ScAlO3 in Pmc21 was studied in DFT-LDA, where its formation enthalpy equals -3.57 eV atom⁻¹. W3RhAl4 in Cmmm was studied in DFT (PBEsol), where its formation enthalpy equals -0.15 eV atom⁻¹. orthorhombic AlZnMg in Imma was studied in r2SCAN-L, where its formation enthalpy equals -0.04 eV atom⁻¹. Within rSCAN, trigonal HfTlCsF6 in P312 (remark: doubtful: it includes the strain energy of another functional's geometry) is found to have a formation enthalpy of -3.40 eV atom⁻¹.